Simulation summary

| Crystal | Space group | System | Theory | Remark | Calculated lowest direct band-gap energy E_dir [eV] |
|---|---|---|---|---|---|
| MgAgCl3 | P21/m, no. 11 | - | BEEF-vdW | - | 3.091 |
| Hf2Sn2PtSe10 | Cm | sheet, 1 layer | HISS+SOC | - | 1.953 |
| arsenopyrite-type FeAsTe | - | - | HSEsol | - | 1.630 |
| Hg2Zn2SeTe3 | P3m1 | (11-20) surface, 6.6 Å film | HSE06 | - | 2.143 |
| NaRhS2 | P-3m1, no. 164 | - | HSE06 | - | 2.319 |
| SrCaHgAs2 | Cmc21, no. 36 | - | HSE12s | - | 0.797 |
| HfS2 (hafnium disulfide) | R-3m, no. 166 | two-dimensional crystal, 2 layers | MGGAC | - | 2.689 |
| CsO3Br | R3m, no. 160 | - | LDA | - | 4.373 |
| Hg3SSe2 | Cmc21, no. 36 | (100) surface plane, 19.2 Å film | N12-SX | - | 0.740 |
| GaSiO3 | P-31m | (10-10) surface, 8.1 Å film | PBEsol | - | 3.055 |
| LiCdI3 | C2/m, no. 12 | - | HSE06+D3 | - | 3.626 |
| RuFeP4 | P2/m, no. 10 | (110) surface plane, 7.3 Å film | HISS | - | 0.338 |
| Ga2Si2O7 | C2/m, no. 12 | (110) surface plane, 14.5 Å film | HSE06 | - | 5.181 |
| CdZnS2 | Pna21 | (110) surface, 10.3 Å film | HSE06 | - | 2.663 |
| ZrSnS3Se | Pmn21, no. 31 | two-dimensional crystal, 1 layer | LDA | doubtful: the gap is so narrow that the bands may be crossed or inverted | 0.695 |
| Zr2TiS3Se3 | Cm, no. 8 | two-dimensional crystal, 1 layer | rVV10 | - | 0.254 |
| In5NP3As | R3m, no. 160 | (11-20) surface plane, 8.1 Å film | r2SCAN | - | 1.066 |
| InGa3PSb3 | P1 | (010) surface, 10.7 Å film | r2SCAN | - | 0.861 |
| Tl2Cu2GeTe4 | Fmm2, no. 42 | (110) surface plane, 8.3 Å film | HSE06 | - | 1.586 |
| InGaNSb | Pmn21, no. 31 | (100) surface plane, 9.6 Å film | PBEsol | - | 0.535 |
| RbCuTe3 | C2/c, no. 15 | (001) surface plane, 11.5 Å film | HSE06 | doubtful | 0.410 |
| Rb2UO4 (rubidium uranate) | I4/mmm, no. 139 | - | HSE06 | - | 4.033 |
| RbO2 (rubidium superoxide) | C2/c, no. 15 | (010) surface plane, 4.5 Å film | HSE06 | doubtful | 0.778 |
| BaPbF6 (barium hexafluoroplumbate) | R-3, no. 148 | (11-20) surface plane, 11.1 Å film | sX-LDA | - | 5.331 |